Simulation summary

γ2-Mn5Al8(11-20) slab by r2SCAN -> surface energy γ 1.36 J m-2
Cs2Hf2O5 (C2/m) by r2SCAN0 -> ε(0) 11.7
Nb4NiGe(100) slab (P4/mcc), non-spin-polarized by r2SCAN -> surface energy γ 2.50 J m-2
Sr2PdAl2 (C2/c), (100) surface by r2SCAN -> surface energy γ 0.75 J m-2
SrSn3S4 (Pm) by r2SCAN with independent particles and HSE06's gap, at long wavelengths -> long-wavelength birefringence in the independent-particle approximation 0.234, n(0) (IPA) 3.24
Cs2MnTe2 (Ibam) by HSE06 -> calculated direct band gap 3.23 eV
fresnoite-type Rb2V3O8 by r2SCAN+U (remark: the magnetic order is undecided) -> max. atomic moment 0.66 μB, μ0M 0.05 T, energy change from FM to the most stable non-FM ordering 0.0 meV per magnetic atom
As2Te2S (P21/c), temperature: 300 by r2SCAN+rVV10 -> c-axis lattice thermal conductivity at room temperature from the Boltzmann transport equation with r2SCAN 3.03 W/mK
BaCu2Al3 (P6/mmm) by r2SCAN -> intrinsic resistivity at 300 K 17.1 uOhm cm
HoTiGe (P4/nmm) by r2SCAN (remark: 4f moments left out) -> magnetic moment 0.16 μB per atom
CdAlSbSe(11-20) slab (R3m) by r2SCAN -> surface energy γ 0.47 J m-2
Rb2PaF7 (C2/c) by r2SCAN -> bulk elastic modulus 39 GPa
double perovskite LiBa2ReO6 (Fm-3m) by a learned potential, quasi-harmonic to first order, on a structure that the potential relaxed and DFT didn't -> MLIP-predicted c-axis CTE at room temperature 16.9 ppm/K
TlTbZnTe3 (Cmcm) by r2SCANh -> crystallographic density Dx 6.88 g/cc, E_compound − E_competing phases 26 meV per atom
SrTe2 (I4/mcm) by strained cells' stresses (r2SCAN+rVV10) -> longitudinal modulus used as AMSET input 66 GPa
Au3In(021) slab (Pmmn) by PBEsol -> surface energy γ 0.74 J m-2